{"compound": "In2Al4AsPSb4", "space_group": "Cm", "method": "GGA-PBEsol", "alloy formation enthalpy from the P3m1 parent compounds InAl2PSb2 and InAl2AsSb2 [meV atom⁻¹]": -0.395}